Calculated properties

compound; system; theory; remark; result
amorphous HfO₂ with 6.7 OH groups/nm²; "C atom (in C2H5Zn; bonded to 3 H and C) of the adsorbed product of the step O-H* + ZnEt2 → O-ZnEt* + C2H6, at a coverage of 0.84/nm²"; r2SCAN on r2SCAN+rVV10 geometries; "one small patch, and a learned potential made the glass; the product may have lower forms"; "initial-state Bader charge of C (no core hole) -0.01 e; Bader charge on C in the core-hole state, including the charge of the hole -1.11 e; change in adsorbate Bader electron population from the ground state to the core-hole state (overestimates electron transfer) 0.12"
clean p(2×2)-reconstructed Si₀.₅Ge₀.₅(100) surface with asymmetric dimers; "C atom (in C6H18N3Sn; bonded to 3 H and N; one of 6 alike) of reacted Sn(NMe2)4 (split into C6H18N3Sn (on Ge and Si) and C2H6N (on Si)), at a coverage of 0.82/nm²"; r2SCAN on r2SCAN+rVV10 geometries; "one random arrangement of the alloy; other products may be lower"; "initial-state Bader charge of C (no core hole) 0.41 e; Bader charge on C in the core-hole state, including the charge of the hole -0.73 e; change in adsorbate Bader electron population from the ground state to the core-hole state (overestimates electron transfer) 0.18; initial-state C 1s CLS range over like atoms (max − min) 0.43 eV"
Si(100)-(2×1) slab with one NH₂ at the same end of every dimer in a row and one H at the opposite end; "C atom (bonded to 3 H and C; one of 2 alike) of intact adsorbed AlMe2(OiPr), at a coverage of 0.85/nm²"; r2SCAN on r2SCAN+rVV10 geometries; -; "initial-state Bader charge of C (no core hole) -0.03 e; Bader charge on C in the core-hole state, including the charge of the hole -1.11 e; change in adsorbate Bader electron population from the ground state to the core-hole state (overestimates electron transfer) 0.07"
bare TiO₂ rutile (110) surface; "C atom (in CH3; bonded to 3 H, and to Ti of the surface) of the adsorbed product of the step AlMe3 → AlMe2* + Me*, at a coverage of 0.87/nm²"; r2SCAN on r2SCAN+rVV10 geometries; the product may have lower forms; "initial-state Bader charge of C (no core hole) -0.46 e; Bader charge on C in the core-hole state, including the charge of the hole -1.24 e; change in adsorbate Bader electron population from the ground state to the core-hole state (overestimates electron transfer) 0.42"